PBE run on NiPt2Fe in C2/m, monoclinic finished: magnetic moment = 1.19 μB/atom